At the r2SCAN meta-GGA level, TiCu₂Al₃ (space group Cmmm, #65) shows a nearest neighbours (Cu–Cu) of 2.57 Å, a nearest neighbours (Cu–Al) of 2.60 Å and a nearest neighbours (Ti–Al) of 2.70 Å. According to r2SCAN meta-GGA, Ce6Os2Pb (space group C2/m) has a nearest neighbours (Ce–Os) of 2.45 Å, a nearest neighbours (Ce–Ce) of 2.74 Å and a nearest neighbours (Ce–Pb) of 3.36 Å. At the r2SCAN+rVV10 level, NaCaBr₃ (space group R3̄, #148) shows a nearest neighbours (Ca–Br) of 2.86 Å and a nearest neighbours (Na–Br) of 2.89 Å. According to r2SCAN+rVV10, Y₆Si₂BiTe₃ (space group C2/m, #12) has a nearest neighbours (Y–Si) of 2.84 Å, a nearest neighbours (Y–Bi) of 3.04 Å and a nearest neighbours (Y–Te) of 3.06 Å. According to r2SCAN meta-GGA, Np6PuO12 (space group R-3) has a nearest neighbours (Np–O) of 2.29 Å and a nearest neighbours (Pu–O) of 2.31 Å. At the r2SCAN meta-GGA level, YAu₄Ge₂ (space group Cmmm, #65) shows a nearest neighbours (Ge–Ge) of 2.41 Å, a nearest neighbours (Au–Ge) of 2.52 Å and a nearest neighbours (Y–Au) of 3.26 Å. According to r2SCAN+rVV10, NaLi₂TlI₄ (space group I4̄2m, #121) has a nearest neighbours (Li–I) of 2.79 Å, a nearest neighbours (Na–I) of 3.04 Å and a nearest neighbours (Tl–I) of 3.34 Å. According to r2SCAN meta-GGA, ScHfSb₂ (space group R3̄m, #166) has a nearest neighbours (Hf–Sb) of 2.91 Å and a nearest neighbours (Sc–Sb) of 2.92 Å. At the r2SCAN+rVV10 level, Co₃PdTe₈ (space group C2/m, #12) shows a nearest neighbours (Co–Te) of 2.53 Å and a nearest neighbours (Pd–Te) of 2.67 Å. At the r2SCAN meta-GGA level, CeBi₂NpO₈ (space group P1̄, #2) shows a nearest neighbours (Np–O) of 1.94 Å, a nearest neighbours (Bi–O) of 2.24 Å and a nearest neighbours (Ce–O) of 2.27 Å. According to r2SCAN meta-GGA, Cu(O₂)F (space group Pmn2₁, #31) has a nearest neighbours (O–O) of 1.30 Å, a nearest neighbours (Cu–O) of 1.91 Å and a nearest neighbours (Cu–F) of 1.96 Å. According to r2SCAN+rVV10, C₁₂H₂₂N₆O₁₀ (space group P1̄, #2) has a nearest neighbours (H–O) of 0.98 Å, a nearest neighbours (H–N) of 1.02 Å, a nearest neighbours (C–H) of 1.08 Å, a nearest neighbours (C–N) of 1.33 Å and a nearest neighbours (C–O) of 1.44 Å. According to r2SCAN+rVV10, Ba₂AgHfSe₅ (space group Cmc2₁, #36) has a nearest neighbours (Ag–Se) of 2.50 Å, a nearest neighbours (Hf–Se) of 2.60 Å and a nearest neighbours (Ba–Se) of 3.17 Å. At the r2SCAN+rVV10 level, RbGdCdSe₃ (space group Cmcm, #63) shows a nearest neighbours (Cd–Se) of 2.59 Å, a nearest neighbours (Gd–Se) of 2.92 Å and a nearest neighbours (Rb–Se) of 3.43 Å. At the r2SCAN meta-GGA level, PtCuAu₂ (space group R3m, #160) shows a nearest neighbours (Pt–Cu) of 2.60 Å, a nearest neighbours (Cu–Au) of 2.67 Å and a nearest neighbours (Au–Au) of 2.81 Å. According to r2SCAN+rVV10, Rb₂Pt₃NpS₆ (space group Fmmm, #69) has a nearest neighbours (Pt–S) of 2.35 Å, a nearest neighbours (Np–S) of 2.72 Å and a nearest neighbours (Rb–S) of 3.23 Å. At the r2SCAN meta-GGA level, AgGa₃Al₄ (space group Imm2, #44) shows a nearest neighbours (Ag–Al) of 2.66 Å and a nearest neighbours (Ga–Al) of 2.72 Å. At the r2SCAN+U level, Ag₇CuF₁₂ (space group P1̄, #2) shows a nearest neighbours (Cu–F) of 1.88 Å and a nearest neighbours (Ag–F) of 2.08 Å. According to r2SCAN meta-GGA, TiV2B4 (space group Immm) has a nearest neighbours (B–B) of 1.76 Å, a nearest neighbours (V–B) of 2.24 Å and a nearest neighbours (Ti–B) of 2.33 Å. At the r2SCAN meta-GGA level, La₂NiCu₅ (space group Cmcm, #63) shows a nearest neighbours (Cu–Cu) of 2.38 Å, a nearest neighbours (Ni–Cu) of 2.51 Å, a nearest neighbours (La–Cu) of 2.94 Å and a nearest neighbours (La–Ni) of 2.94 Å. At the r2SCAN meta-GGA level, Ag₃GaAl₂ (space group P2₁/m, #11) shows a nearest neighbours (Ag–Al) of 2.74 Å and a nearest neighbours (Ag–Ga) of 2.75 Å. According to r2SCAN meta-GGA, LaY₅Al₃ (space group P6̄2m, #189) has a nearest neighbours (Y–Al) of 2.99 Å, a nearest neighbours (La–La) of 3.00 Å and a nearest neighbours (Y–Y) of 3.25 Å. At the r2SCAN meta-GGA level, ScZrNi₂Al₄ (space group Amm2, #38) shows a nearest neighbours (Ni–Al) of 2.40 Å, a nearest neighbours (Sc–Ni) of 2.62 Å and a nearest neighbours (Zr–Ni) of 2.62 Å. At the r2SCAN meta-GGA level, Y₂Mg₂Cu (space group Ibam, #72) shows a nearest neighbours (Cu–Cu) of 2.76 Å, a nearest neighbours (Mg–Cu) of 2.77 Å and a nearest neighbours (Y–Cu) of 2.96 Å. At the r2SCAN+rVV10 level, C₁₂H₈CuMo₃N₄O₁₁ (space group P1̄, #2) shows a nearest neighbours (C–H) of 1.08 Å, a nearest neighbours (C–N) of 1.30 Å, a nearest neighbours (C–O) of 1.36 Å, a nearest neighbours (C–C) of 1.38 Å, a nearest neighbours (Mo–O) of 1.69 Å and a nearest neighbours (Cu–O) of 1.95 Å. At the r2SCAN meta-GGA level, Pd6PtAg (space group P4/mmm) shows a nearest neighbours (Pd–Pd) of 2.76 Å, a nearest neighbours (Pd–Pt) of 2.76 Å and a nearest neighbours (Pd–Ag) of 2.78 Å. According to r2SCAN+rVV10, Rb₂NaLuI₆ (space group Fm3̄m, #225) has a nearest neighbours (Lu–I) of 2.94 Å, a nearest neighbours (Na–I) of 3.05 Å and a nearest neighbours (Rb–I) of 4.23 Å. At the r2SCAN meta-GGA level, Sr₂Np₂N₅ (space group Ima2, #46) shows a nearest neighbours (Np–N) of 2.02 Å and a nearest neighbours (Sr–N) of 2.56 Å. According to r2SCAN+rVV10, Rb₅TaS₄F₂ (space group Amm2, #38) has a nearest neighbours (Ta–S) of 2.27 Å and a nearest neighbours (Rb–F) of 2.66 Å. According to r2SCAN meta-GGA, Ti8MoBi2 (space group C2/m) has a nearest neighbours (Ti–Mo) of 2.42 Å, a nearest neighbours (Ti–Ti) of 2.69 Å and a nearest neighbours (Ti–Bi) of 2.94 Å. At the r2SCAN+U level, TiNbO₄ (space group P1̄, #2) shows a nearest neighbours (Nb–O) of 1.87 Å and a nearest neighbours (Ti–O) of 1.95 Å. At the r2SCAN+rVV10 level, RbCu₂ThCl₈ (space group P1̄, #2) shows a nearest neighbours (Cu–Cl) of 2.23 Å, a nearest neighbours (Th–Cl) of 2.63 Å and a nearest neighbours (Rb–Cl) of 3.35 Å.